Computed values

At the LDA level, TiS (P63/mmc) (-3.6% uniaxial strain along [1-100]) shows a lowest zone-center optical phonon frequency (negative if imaginary) of 260.1 1/cm.
According to r2SCAN, Ga$_3$AlPAs$_3$ (Pmm2) ([010] axis strained uniaxially by -0.75%) has a lowest zone-center optical phonon frequency (negative if imaginary) of 72.84 1/cm, a mean electronic dielectric constant ε$_∞$ of 10.09 and a direction-averaged n(0) of 3.176.
At the r2SCAN level, Cs2Li3At5 (C2/m) shows a lowest zone-center optical phonon frequency (negative if imaginary) of 20.47 1/cm.
At the BEEF-vdW level, RbCl$_2$ (C2/m) shows a lowest zone-center optical phonon frequency (negative if imaginary) of 27.91 1/cm.
According to HSEsol, CaCuPtSi2 (I-4m2) has a lowest zone-center optical phonon frequency (negative if imaginary) of 96.07 1/cm.
At the HISS+SOC level, RbCaSbI$_6$ (P312) shows a lowest zone-center optical phonon frequency (negative if imaginary) of 17.37 1/cm.
At the SevenNet-l3i5 (machine-learned potential) level, Cu$_2$SiSe$_3$ (Imm2) shows a lowest zone-center optical phonon frequency (negative if imaginary) of 59.48 1/cm.
According to PET-OMat-S (machine-learned potential), NbV$_3$Pd$_8$ (C2/m) (lattice parameters set to Ta$_3$NbPd$_8$ values) has a lowest zone-center optical phonon frequency (negative if imaginary) of 83.91 1/cm.
At the PBEsol level, TiPtCuIn (F$\bar{4}$3m) (lattice parameters set to TiNiCuIn values) shows a lowest zone-center optical phonon frequency (negative if imaginary) of 130.9 1/cm.
According to PET-OMat-S (machine-learned potential), MgVFe$_4$ (F$\bar{4}$3m) (lattice parameters set to MgTiFe$_4$ values) has a lowest zone-center optical phonon frequency (negative if imaginary) of 153.7 1/cm.
At the r2SCAN level, ZnHg3Se4 (R3m) shows a lowest zone-center optical phonon frequency (negative if imaginary) of 17.25 1/cm.
At the PBEsol level, Al$_2$B$_4$As$_3$Sb$_3$ (P3m1) shows a lowest zone-center optical phonon frequency (negative if imaginary) of 48.43 1/cm.
According to PBEsol, HfZrTi$_2$Si$_4$ (Pm) has a lowest zone-center optical phonon frequency (negative if imaginary) of 136.1 1/cm, an e-ph coupling constant of 0.131 and an electron MFP at room temperature of 15.30 nm.
According to PET-MAD-S 1.6 (machine-learned potential), AlIn$_3$N$_2$PAs (P1) ([001] axis strained uniaxially by -2%) has a lowest zone-center optical phonon frequency (negative if imaginary) of 83.68 1/cm.
At the r2SCAN level, Rb$_2$BrI (R$\bar{3}$m) shows a lowest zone-center optical phonon frequency (negative if imaginary) of 58.51 1/cm.
At the PBEsol level, InGaSb2 (P3m1) shows a lowest zone-center optical phonon frequency (negative if imaginary) of 31.52 1/cm, an average κ$_L$ at room temperature of 9.341 W/m-K, a lattice thermal conductivity perpendicular to the c axis at room temperature of 9.840 W/m-K, a c-axis lattice thermal conductivity at room temperature of 8.343 W/m-K and an average lattice thermal conductivity of the isotopically pure crystal at room temperature of 9.422 W/m-K. As measured, Ga0.5In0.5Sb (alloy, F-43m) has a thermal conductivity of 0.053 W/(cm K) (polycrystal, 300 K).
At the r2SCAN level, Ni$_3$CuAl$_4$ (P4/mmm) shows a lowest zone-center optical phonon frequency (negative if imaginary) of 116.3 1/cm.
According to r2SCAN, inverse Heusler Mn2RuSn (F-43m) (-0.5% biaxial strain in the (111) plane) has a lowest zone-center optical phonon frequency (negative if imaginary) of 146.8 1/cm.
According to SevenNet-0 (machine-learned potential), RuMo3CN (Imm2) has a lowest zone-center optical phonon frequency (negative if imaginary) of -59.07 1/cm.
According to PET-OMAD-S (machine-learned potential), SrCaPt$_3$Zn (R3m) has a lowest zone-center optical phonon frequency (negative if imaginary) of 78.22 1/cm.
According to PBEsol, CaCu (Cmcm) has a lowest zone-center optical phonon frequency (negative if imaginary) of 121.7 1/cm.
According to PBEsol, In$_2$Ga$_2$As$_3$Sb (P3m1) ([1$\bar{1}$00] axis strained uniaxially by -0.8%) has a lowest zone-center optical phonon frequency (negative if imaginary) of 27.19 1/cm.
At the r2SCAN level, Mg3ZnSe4 (P-43m) (at 10 GPa) shows a lowest zone-center optical phonon frequency (negative if imaginary) of 52.01 1/cm, a mean electronic dielectric constant ε$_∞$ of 4.752, a direction-averaged n(0) of 2.180 and a birefringence (n$_e$ − n$_o$) of 0.000.
At the PBEsol level, Ga2Al3P4As (Imm2) (+2.4% biaxial strain in the (010) plane) shows a lowest zone-center optical phonon frequency (negative if imaginary) of 74.51 1/cm.
At the r2SCAN level, Nb3Mn2Fe (P4/mmm) shows a lowest zone-center optical phonon frequency (negative if imaginary) of 95.83 1/cm.
According to r2SCAN, Ni$_3$In$_2$Ge (P6/mmm) has a lowest zone-center optical phonon frequency (negative if imaginary) of -32.18 1/cm.
According to HSE06, ZnMoN$_2$ (P6$_3$/mmc) (under biaxial strain of -1.5% in the (10$\bar{1}$0) plane) has a lowest zone-center optical phonon frequency (negative if imaginary) of 84.85 1/cm.
At the r2SCAN level, Pb$_2$LaTaO$_6$ (R$\bar{3}$) shows a lowest zone-center optical phonon frequency (negative if imaginary) of 41.82 1/cm.
At the HSE06 level, InBiO2 (P63/mmc) (-3.6% biaxial strain in the (11-20) plane, other dimensions held) shows a lowest zone-center optical phonon frequency (negative if imaginary) of 20.87 1/cm.
At the r2SCAN level, Cs$_2$BaCaZnSe$_4$ (Cm) (under biaxial strain of +1% in the (010) plane) shows a lowest zone-center optical phonon frequency (negative if imaginary) of 26.89 1/cm, a mean electronic dielectric constant ε$_∞$ of 4.070 and a direction-averaged n(0) of 2.018.
According to PET-OMat-S+D3(BJ) (machine-learned potential), RbTaSBr$_4$ (C2) has a lowest zone-center optical phonon frequency (negative if imaginary) of 41.73 1/cm.
According to PBEsol, TiCoPtGa (I$\bar{4}$m2) has a lowest zone-center optical phonon frequency (negative if imaginary) of 129.6 1/cm.